Formula & Space group & Method & Result \\
\hline
Al$_2$AuIr$_2$MnTi$_2$ & P$\bar{4}$m2 & r2SCAN & interband ε$_2$ at 3 eV 21; interband ε$_2$ at 5 eV 12 \\
PaC$_2$ (protactinium dicarbide) & I4/mmm & r2SCAN & shortest C–C distance 1.36 Å; shortest Pa–C distance 2.37 Å \\